First-principles data

Zr₃S₂Se₂Te₂ in P3m1 (P3m1 order with 17% unlike pairs) was studied in DFT (LDA) (remark: doubtful: it includes the strain energy of another functional's geometry), where its energy relative to the P3m1 order with 33% unlike pairs equals 4.117 meV/atom. Within DFT-HSE06, Ga₃PAsSb in P3m1 (P3m1 order with 17% unlike pairs) (remark: doubtful: it includes the strain energy of another functional's geometry) is found to have an energy relative to the P3m1 order with 33% unlike pairs of -0.643 meV/atom. AlInBAs₃ in Pm (Pm order with 67% unlike pairs) was studied in DFT-PBEsol, where its energy relative to the P3m1 order with 33% unlike pairs equals -31.97 meV/atom.